First-principles data

| Crystal | Symmetry | Method | Result |
|---|---|---|---|
| K2Ni3F8 | C2/m | r2SCAN+U | crystallographic density D_x 3.50 g cm⁻³; decomposition energy ΔE_d (compound minus competing phases) 59 meV/atom |
| monoclinic Ba2SrMoO6 | P21/c | r2SCAN | crystallographic density D_x 5.83 g cm⁻³; decomposition energy ΔE_d (compound minus competing phases) -16 meV/atom; cohesive energy per atom 5.72 eV atom⁻¹ |
| tetragonal Sn3Te | P4/mmm | r2SCAN+rVV10 | crystallographic density D_x 6.81 g cm⁻³; decomposition energy ΔE_d (compound minus competing phases) 67 meV/atom; cohesive energy per atom 3.30 eV atom⁻¹; D(E_F) 0.37 per eV per atom |
| triclinic Ca16N8SF7 | P-1 | HSE06 | crystallographic density D_x 2.95 g cm⁻³; decomposition energy ΔE_d (compound minus competing phases) 48 meV/atom |